| Compound | Symmetry | System | Theory | Remark | Result |
|---|---|---|---|---|---|
| NiPdGeSi | No. 31 | arsenic substitutional on silicon, 1 in every 8 substituted | DFT-PBEsol | - | electronic DOS in a window of about ±0.4 eV centered on the Fermi energy 0.338 states/eV per atom |
| ordered W1.5Mo0.5Ru | No. 38 | - | DFT-PBE | doubtful: the average over energy may be far from the value at the Fermi level itself, and can even change the other way | electronic DOS in a window of about ±0.4 eV centered on the Fermi energy 0.836 states/eV per atom |
| TiSeS | No. 164 | - | PBE+D3(BJ) | - | electronic DOS in a window of about ±0.4 eV centered on the Fermi energy 0.285 states/eV per atom |
| ZrMoN2 | P-6m2 | - | DFT-PBEsol | - | electronic DOS in a window of about ±0.4 eV centered on the Fermi energy 0.513 states/eV per atom |
| Ti2YSi2 | No. 164 | - | DFT-r2SCAN | - | electronic DOS in a window of about ±0.4 eV centered on the Fermi energy 0.492 states/eV per atom; DOS spin polarization near E_F 6.44 %; largest atomic spin magnetic moment 0.775 Bohr magnetons |
| PbSnNb6 | No. 200 | - | DFT-PBE | doubtful | electronic DOS in a window of about ±0.4 eV centered on the Fermi energy 1.026 states/eV per atom |
| YCl | - | S substituting for Cl in a sheet, 25% S | DFT-PBEsol | - | electronic DOS in a window of about ±0.4 eV centered on the Fermi energy 0.898 states/eV per atom |
| Si4GeC3 | No. 215 | hydrogen substitutional on carbon, x_H = 8.33% | PW91 | - | electronic DOS in a window of about ±0.4 eV centered on the Fermi energy 0.067 states/eV per atom |
| Al3Nb2Hf3 | No. 193 | scandium substitutional on niobium, x_Sc = 25% | DFT-PBEsol | - | electronic DOS in a window of about ±0.4 eV centered on the Fermi energy 0.829 states/eV per atom |
| BiPd2SrP | No. 42 | - | SCAN | - | electronic DOS in a window of about ±0.4 eV centered on the Fermi energy 0.449 states/eV per atom |
| AgAu2Pd | No. 10 | magnesium substitutional on gold (next to 2 Ag, 6 Au and 4 Pd), x_Mg = 6.25% | DFT-PBEsol | - | electronic DOS in a window of about ±0.4 eV centered on the Fermi energy 0.322 states/eV per atom |
| ZrTaTe2S2 | No. 10 | - | DFT-PBEsol | - | electronic DOS in a window of about ±0.4 eV centered on the Fermi energy 0.472 states/eV per atom |